Calculated properties

We ran r2SCAN+rVV10 on intermetallic Sr3Pt2Bi4 (space group C2/m) and found that its Fermi-level DOS projected onto Sr 4d orbitals (per eV per Sr atom) is 0.21, its Fermi-level DOS projected onto Pt 5d orbitals (per eV per Pt atom) is 0.28, its Fermi-level DOS projected onto Bi 6s orbitals (per eV per Bi atom) is 0.018 and its Fermi-level DOS projected onto Bi 6p orbitals (per eV per Bi atom) is 0.36.
We ran DFT-r2SCAN on intermetallic NiRh6Pd (space group C2/m) and found that its nearest-neighbour spacing d(Rh–Rh) is 2.61 Å, its nearest-neighbour Ni–Rh distance is 2.63 Å and its nearest-neighbour Rh–Pd distance is 2.69 Å.